We ran r2SCAN on Fe on Y's site in rhombohedral YOF (space group R-3m) and found that its Fe local moment for q = -2 (PAW sphere) is 3.06 μ_B and its Fe local moment for q = -3 (PAW sphere) is 2.50 μ_B.